Computed values

a-In–Ga–Zn–O with cation ratio In:Ga:Zn = 4:2:3, O atom (bonded to 3 In; 3.11 Å from the defect) at an O vacancy holding one H (charge -1; as H on metal; the missing O was bonded to 1 In, 1 Ga and 1 Zn; nearest metals Zn at 1.8 Å, In at 1.8 Å, In at 2.8 Å, In at 2.9 Å and Ga at 3.1 Å) / r2SCAN (remark: not checked against measurements; a learned potential made the glass; metals trap two of the electrons, and in HSE06 such forms are almost never as stable as charge +1; without the cell's charged background, about 0.2 eV higher per unit of positive charge; with the core hole its sign may differ) / initial-state O 1s binding-energy shift (relative to its element's mean in the defect-free film) -0.33 eV / initial-state O 1s binding-energy shift (relative to the same atom without the defect) -0.15 eV
Pca2_1 Hf0.5Zr0.5O2:(Gd,Ti) with 6.25% Gd and 3.12% Ti on the cation sublattice and 1.56% charge-compensating V_O on the O sublattice, cell relaxed to zero stress, single Zr15Hf14Gd2TiO63 SQS, all units switched together through Pbcm, oxygen penetrating the cation planes / r2SCAN+rVV10 (remark: this method missed its lab check; real films switch at far lower fields) / intrinsic coercive field from the path's steepest slope (forward) 15.1 MV/cm / intrinsic coercive field from the path's steepest slope (backward) 17.8 MV/cm